O₄RhRu in Cmmm, No. 65; DFT (r2SCAN); total magnetic moment per atom 0.0 μB per atom